Calculated properties

formula & system & functional & net spin on the atom (in its Voronoi cell) [electrons] \\
\hline
Si-I & Ru interstitial, charge -1, spin 1/2, about D2d symmetry, nucleus: Si with 4 Si at 2.31 to 2.35 Å, 4.75 Å from the atom with the most spin, mean of 4 alike & DD-PBE0 on HSE06 geometries & 0.002 \\